DFT results

[r²SCAN] ullmannite NiSbS: calculated density = 6.76 g/cm^3, energy relative to the most stable decomposition products = -12 meV atom⁻¹, E_coh per atom = 3.73 eV atom⁻¹, electronic density of states at the Fermi level N(E_F) = 0.40 per eV per atom; vs measured: density 6.65 g/cm³ (ullmannite)